DFT results

monoclinic Mo2Re2S5TeSe2 (space group Pm) by r2SCAN+rVV10+SOC (remark: doubtful: it includes the strain energy of another functional's geometry) → E_f -0.57 eV per atom
rhombohedral BeZn3SeS3 (space group R3m) by r2SCAN → E_f -0.98 eV per atom
tetragonal RhIn4 (space group P4/mmm) by r2SCAN → E_f -0.25 eV per atom
orthorhombic CuGe2As3 (space group Imm2) by r2SCAN+SOC → E_f -0.07 eV per atom
cubic Hf4Ni7PdSn4 (space group P-43m) by r2SCAN → E_f -0.49 eV per atom
monoclinic Zn2Si2PAs3 (space group C2) by PET-MAD-S 1.6+D3(BJ) (machine-learned potential) → E_f -0.31 eV per atom
trigonal BaCaIrZn6 (space group P3m1) by BLYP (remark: doubtful: it includes the strain energy of another functional's geometry) → E_f -0.30 eV per atom
tetragonal MoCu (space group P4/mmm) by r2SCAN+rVV10 (remark: doubtful: it includes the strain energy of another functional's geometry) → E_f 0.26 eV per atom
orthorhombic WSnS3Te (space group Imm2) by PBEsol → E_f -0.39 eV per atom
orthorhombic GeO2 (germanium(IV) oxide) (space group Ibam) by PBEsol → E_f -1.58 eV per atom [experiment: GeO2 (amorphous): formation enthalpy = -129.08 kcal/mol]
ScInAlN3 (space group C2/c) by PET-OMat-S (machine-learned potential) → E_f -0.86 eV per atom
orthorhombic Zr3GaC (space group Cmcm) by PBEsol → E_f -0.74 eV per atom